Task: estimate the r²SCAN+rVV10 result for K3La2HoTe6 (space group C2/m).
Answer: mean atomic volume 37 A^3/atom

Q: What does r2SCAN give for Ni2PdPt (space group P4/mmm, No. 123)?
A: The mean atomic volume is 13 A^3/atom.